Computed values

CrWSi₄ (No. 22)
functional: HSE06 hybrid DFT
remark: doubtful: the cell and its end members may not have kept one structure
excess enthalpy over a mechanical mixture of Fddd CrSi₂ and Fddd WSi₂: 28.43 meV atom⁻¹